When CuAg2TeS3Cl in Cm is calculated with PBE, the alloy formation enthalpy from the R3m parent compounds Cu3TeS3Cl and Ag3TeS3Cl is -2.124 meV/atom.